DFT results

rhombohedral LaAlO$_3$ (R$\bar{3}$c, rhombohedral), O-site N (N$_{O}$), most stable configuration of each charge state by DD-r²SCAN (remark: rough, as the host's stress is far from linear; not checked against measurements) => lowest eigenvalue of the elastic dipole tensor in charge state +3, with the Fermi level at the VBM (positive for lattice expansion) 10.5 eV, intermediate principal value of the elastic dipole tensor (positive = expansive) for charge state +3, Fermi level at the VBM 11.6 eV, elastic dipole tensor, max. principal value (q = +3, E$_F$ at VBM, > 0 for expansion) 30.9 eV
Σ55 (9-52)[11-2] symmetric tilt grain boundary in fcc Ir by r²SCAN => largest cavity radius, center to nearest nucleus 2.28 Å
non-crystalline InGaZnO$_4$ formed by cooling at 270 kelvin per picosecond, O atom (bonded to 1 In, 1 Ga and 2 Zn; 3.82 Å from the defect) at an O vacancy (charge 0; the missing O was bonded to 2 In and 1 Zn; nearest metals Zn at 1.7 Å, In at 1.9 Å, In at 2.4 Å, Zn at 2.9 Å and Zn at 3.1 Å) by r²SCAN (remark: not checked against measurements; a learned potential made the glass; with the core hole its sign may differ) => initial-state ΔBE(O 1s) vs. the O mean in the defect-free film 0.10 eV, initial-state oxygen 1s core-electron binding energy minus that of the same atom without the defect -0.06 eV
free-standing (100) slab of polar orthorhombic (Pca21) ZrO$_2$ with 3 cation layers, polar axis along c, clean surfaces by HSE06 on r²SCAN+rVV10 geometries (remark: not checked against measurements; the film left that phase as it relaxed, and what it became depends on the search) => slab energy in excess of the bulk crystal divided by the total area of both surfaces 1.287 J m-2, excess energy over the monoclinic bulk crystal (space group P21/c) 751.8 meV per cation, magnitude of the vacuum potential step across the slab 0.01 eV
gas-phase dissociative ionization e⁻ + Ge(SiMe3)Cl3 → GeCl3 + SiMe3⁺ + 2 e⁻ by ωB97M-V//ωB97X-D3(BJ) (remark: not checked against measurements) => thermodynamic threshold energy at 0 K 9.50 eV
elementary step Ti(NH$_2$)Br* + H* → Ti(NH$_2$)* + HBr* on N/Ti-terminated TiN(100) by rev-vdW-DF2 (remark: freeing the products takes more than this barrier; a reactant or product has no intact minimum) => Ti-Br separation at the saddle point for the dissociating bond 3.65 Å, length of the forming Br-H bond in the transition state 1.48 Å, magnitude of the imaginary frequency at the transition state in the rigid-slab approximation 38 cm⁻¹, net Bader charge of the adsorbate at the transition state 0.15 e, zero-point energy correction to the forward activation energy -0.02 eV
Ag at the Mo(110)/TiN(111) coincidence interface with Ti-terminated TiN, one impurity atom per 0.98 nm², near-coincidence match of 14:13 surface cells, in-plane rotation 0.8°, misfit accommodated by straining TiN 0.2% and -2.7% by PBEsol (remark: the same calculation in r2SCAN missed its lab check; an idealized interface, with no sites tried inside the TiN) => solute-induced change in the work of separation per solute atom in the Rice-Wang model, solute on the TiN side after fracture (negative = embrittling) -1.26 eV
α-cristobalite SiO2(101) with 4.9 single silanols per nm², reaction O-Hf(C5H5)(NMe2)2* + NH2 → O-Hf(C5H5)(NMe2)(NMeCH2)* + NH3 (hydrogen abstraction by a radical; following O-H* + HfCp(NMe2)3 → O-Hf(C5H5)(NMe2)2* + HNMe2; the grafted Hf is bonded to one O of the surface), 1.63 nm² cell by transition-state theory on HSE06-D3(BJ)//r²SCAN+rVV10 (remark: not checked against measurements; depends on whether the radical takes a hydrogen bond) => log10 r (r in s⁻¹ per free site), from the gas phase at 1 Torr and 100 °C 3.8, log10 r (r in s⁻¹ per free site), from the gas phase at 1 Torr and 200 °C 3.7, log10 r (r in s⁻¹ per free site), from the gas phase at 1 Torr and 300 °C 3.6, log10 r (r in s⁻¹ per free site), from the gas phase at 1 Torr and 400 °C 3.6, log10 k (s⁻¹) for barrier crossing from the adsorbed state, 100 °C 11.3
OAc⁺ (rearranged) + H + 2e⁻ channel in the electron ionization of gas-phase AcOH, parent molecule: acetic acid by CCSD(T)//ωB97X-D3(BJ) => thermodynamic threshold energy at 0 K 12.32 eV
Mo (Im$\bar{3}$m, cubic) by r²SCAN => compression modulus 273 GPa; vs measured: bulk modulus = 272 GPa
the aqueous conversion of [Co(C3H4N2)(OH)(H2O)4]⁺ (octahedral, quartet, ligand bound by 1 ring N, protonated at ring N) to [Co(C3H3N2)(H2O)5]⁺ (octahedral, quartet, ligand bound by 1 ring N), balanced by liquid water; ligand, in any protonation state: pyrazole by PBE0-D3(BJ)/SMD//B3LYP-D4 with no outer waters (remark: not checked against measurements) => standard Gibbs free energy change at 25 °C 5.2 kJ/mol
bare (110) face of tungsten, reaction Hf(NMe2)4 → Hf(NMe2)3* + NMe2* (Hf(NMe2)4 = tetrakis(dimethylamido)hafnium) at a full inhibitor layer of isopropanol (bound by iPrOH → C3H7O* + ½ H2; 4.0 per nm²), lateral cell area: 1.48 nm² by rev-vdW-DF2//r²SCAN+rVV10 (remark: not checked against measurements) => reaction energy from the separated reactants to the adsorbed products 1.70 eV
Cl loss from SiCl$_2$(NCO)⁺ to give SiCl(NCO)⁺ in the gas phase by ωB97M-V//ωB97X-D3(BJ) (remark: not checked against measurements) => reaction energy for dissociation at 0 K 4.60 eV
Si, Pt–F complex (Pt$_{Si}$–F$_{i}$), charge 0, spin 1/2, about Cs symmetry, nucleus: Si with 4 Si at 2.34 to 2.37 Å, 4.02 Å from the atom with the most spin, mean of 2 alike by r²SCAN on HSE06 geometries (remark: sensitive to the k-mesh) => atomic spin population (Voronoi partitioning) 0.023 electrons
complex of one oxygen vacancy and 2 fluorine atoms near the a-Al$_2$O$_3$/a-InGaZnO$_4$ interface, 2.5 Å deep in a-InGaZnO$_4$, measured from interface 2 by HSE06 (remark: one site in one model; shallow levels aren't counted) => stable defect charge from VBM to CBM of amorphous InGaZnO$_4$ 0.00 e
wurtzite GaN co-doped with Mg (16.7% of cation sites) and Zr (16.7% of cation sites), stress-free, Ga$_{32}$Mg$_8$Zr$_8$N$_{48}$ SQS supercell, one configuration, monodomain by r²SCAN (remark: not checked against measurements) => elastic stiffness C$_{11}$ 280 GPa, elastic stiffness C$_{12}$ 128 GPa, elastic stiffness C$_{13}$ 108 GPa, elastic stiffness C$_{33}$ 246 GPa, elastic stiffness C$_{44}$ 78 GPa